{"formula": "amorphous InGaZnO4 of low density (4.75 g/cm³)", "case": "In atom (neighbours O at 2.09, 2.16, 2.18, 2.35 and 2.39 Å; nearest metal In at 3.15 Å; 2.32 Å from the defect) at an O vacancy (charge +1; the missing O was bonded to 3 In and 1 Ga; nearest metals In at 2.3 Å, Ga at 2.3 Å, In at 2.4 Å, In at 2.5 Å and In at 3.6 Å)", "xc": "HSE06 on r²SCAN geometries", "remark": "not checked against measurements; a learned potential made the glass; this method's Ga and In couplings were 30 to 70% too small in two measured radicals; the isotropic part lacks core polarization; this form is never the stable one in HSE06", "¹¹⁵In isotropic hyperfine coupling constant [MHz]": 1069, "weakest principal hyperfine coupling to the indium-115 nucleus [MHz]": 1018, "principal value of A(¹¹⁵In) with the second-largest magnitude [MHz]": 1021, "largest-magnitude eigenvalue of the In-115 hyperfine matrix [MHz]": 1169}